Calculated properties

- PtMoO4 (space group Pnc2, #30): DFT (r2SCAN) (remark: doubtful) energy relative to the P2/c order 26.58 meV/atom
- ZrHgS2 (space group R-3m): DFT (r2SCAN) lattice constant a 3.663 Å, lattice constant c 26.88 Å, density 5.679 g/cm³, mean distance to the nearest neighbour 2.841 Å
- ScTi2AlO6 (space group R3, #146): SevenNet-l3i5 (machine-learned potential) lowest optical phonon at the zone centre (negative if imaginary) 174.4 cm⁻¹
- NaSrTiBiO6 (space group F-43m, #216): DFT (PBEsol) volume 12.9 Å³ per atom
- Sc2SeO5 (space group Aem2): rVV10 (remark: doubtful) hole mass (harmonic mean over directions) 2.241 m_e
- Sr5CaO6 (space group C2/m, #12), biaxial ε_∥ = -3%, (010) plane: DFT (PBEsol) energy relative to the unstrained cell 19.67 meV/atom, mean in-plane stress, positive in tension -6.486 GPa
- Fe5Co3 (space group I4/mmm, #139): DFT (r2SCAN) energy of formation -0.19 eV per atom
- Hf2TaS2Se4 (space group P3m1, #156), uniaxial ε_[0001] = +1.6%, ε_⊥ = 0: r²SCAN+rVV10 mean distance to the nearest neighbour 2.587 Å, shortest distance from S to its first shell of neighbours 2.512 Å, longest distance from S to its first shell of neighbours 2.526 Å